DFT results

r²SCAN gives a neutral vacant Au site (Va_Au) in La2AuCu2 (#127) (30-atom supercell, referenced to the pure elements) a formation enthalpy of 2.1 eV. r²SCAN gives a neutral vacant Ni site (Va_Ni) in TiNbNi (#46) (24-atom supercell, referenced to the pure elements) a formation enthalpy of 2.3 eV. r²SCAN+rVV10 predicts that a neutral interstitial H atom (H_i) in face-centered cubic rhodium metal (27-atom supercell, referenced to the pure elements) (remark: doubtful: it includes the strain energy of another functional's geometry) has a formation enthalpy of 0.2 eV. vdW-DF-C09 gives neutral antisite Na on the Sn sublattice (Na_Sn) in Na10SrSn12 (#217) (46-atom supercell, referenced to the pure elements) (remark: doubtful: it includes the strain energy of another functional's geometry) a formation enthalpy of 1.2 eV. BEEF-vdW gives a neutral vacant Se site (Va_Se) (4-fold site) in PbCdZn6Se8 (#111) (32-atom supercell, referenced to the pure elements) (remark: doubtful: it includes the strain energy of another functional's geometry) a formation enthalpy of 2.1 eV. PBEsol predicts that a neutral vacant vanadium site (Va_V) (site 2 of 4) in V8GaC4 (#2) (26-atom supercell, referenced to the pure elements) has a formation enthalpy of 3.8 eV. PBEsol predicts that a neutral In vacancy (site 1 of 3) in In2GaP3 (Pmm2) (24-atom cell, from the pure elements) (remark: doubtful) has a formation enthalpy of 4.0 eV. PBEsol predicts that a neutral vacant Se site (Va_Se) (site 4 of 6) in CdHg2Zn3Se6 (#25) (24-atom supercell, referenced to the pure elements) has a formation enthalpy of 2.7 eV.